{"formula": "ZB gallium arsenide", "case": "pair made of beryllium replacing gallium and an arsenic vacancy, charge -1, spin 1/2, about Cs symmetry, nucleus: As with 4 Ga at 2.44 to 2.49 Å, 2.49 Å from the atom with the most spin, mean of 2 alike", "xc": "PBEsol on HSE06 geometries", "remark": "this charge is never the stable one; the isotropic part lacks core polarization; in a test radical the isotropic part was over 25% off the all-electron value", "Fermi contact hyperfine constant of ⁷⁵As [MHz]": 111, "⁷⁵As anisotropic hyperfine constant b (A∥ = a + 2b) [MHz]": 14.9}